| Crystal | System | Method | Remark | Result |
|---|---|---|---|---|
| N adatom on SH/H-terminated Ge(100)-(2×1) (one of each per dimer, all SH on the same side of the row) | θ = 0.78 nm⁻² | r2SCAN+rVV10 | at best metastable, as a reacted form is lower in r2SCAN+rVV10; a bond of the surface opens | energy cost of deforming the surface to its adsorbed geometry 0.97 eV; interaction energy of the strained adsorbate and surface in the distortion/interaction analysis -4.31 eV; E_ads,nl (nonlocal dispersion part of the adsorption energy) -0.10 eV; ΔZPE_ads 0.08 eV; highest normal-mode wavenumber of the adsorbate in the harmonic approximation 831 1/cm |
| Pt(MeCp)Me3 adsorbed on hydroxylated bixbyite In2O3(111), with 3.4 bridging OH per nm² | coverage 0.56 per nm², intact | r2SCAN+rVV10 | - | energy cost of deforming the surface to its adsorbed geometry 0.07 eV; distortion energy of the adsorbate, E_dist,ads 0.04 eV; interaction energy of the strained adsorbate and surface in the distortion/interaction analysis -1.12 eV; E_ads,nl (nonlocal dispersion part of the adsorption energy) -0.58 eV |
| CoCp2 adsorbed on AlN(0001), with NH2 on three in four of the top Al atoms and NH3 on the rest | molecularly adsorbed at 1.00 per nm² | r2SCAN+rVV10 | the slab has an unscreened polarization field | energy cost of deforming the surface to its adsorbed geometry 0.01 eV; distortion energy of the adsorbate, E_dist,ads 0.00 eV; interaction energy of the strained adsorbate and surface in the distortion/interaction analysis -0.50 eV; E_ads,nl (nonlocal dispersion part of the adsorption energy) -0.37 eV |
| acetylacetone (enol) adsorbed on GaN(10-10), with one OH on each top Ga and one H on each top N | molecularly adsorbed at 1.01 per nm² | r2SCAN+rVV10 | - | energy cost of deforming the surface to its adsorbed geometry 0.13 eV; distortion energy of the adsorbate, E_dist,ads 0.04 eV; interaction energy of the strained adsorbate and surface in the distortion/interaction analysis -0.94 eV; E_ads,nl (nonlocal dispersion part of the adsorption energy) -0.38 eV |
| Pt(MeCp)Me3 adsorbed on θ-TaN(0001), with a full layer of NH in the places of the next N | molecularly adsorbed at 1.12 per nm² | r2SCAN+rVV10 | an idealized termination | energy cost of deforming the surface to its adsorbed geometry 0.02 eV; distortion energy of the adsorbate, E_dist,ads 0.00 eV; interaction energy of the strained adsorbate and surface in the distortion/interaction analysis -0.74 eV; E_ads,nl (nonlocal dispersion part of the adsorption energy) -0.59 eV |
| W(CO)6 adsorbed on Si(111), with one Cl on each top Si atom | coverage 0.87 per nm², intact | r2SCAN+rVV10 | - | energy cost of deforming the surface to its adsorbed geometry 0.00 eV; distortion energy of the adsorbate, E_dist,ads 0.00 eV; interaction energy of the strained adsorbate and surface in the distortion/interaction analysis -0.33 eV; E_ads,nl (nonlocal dispersion part of the adsorption energy) -0.27 eV |
| ZnEt2 adsorbed on graphite(0001) | molecularly adsorbed at 0.77 per nm² | r2SCAN+rVV10 | - | energy cost of deforming the surface to its adsorbed geometry 0.00 eV; distortion energy of the adsorbate, E_dist,ads 0.01 eV; interaction energy of the strained adsorbate and surface in the distortion/interaction analysis -0.57 eV; E_ads,nl (nonlocal dispersion part of the adsorption energy) -0.37 eV |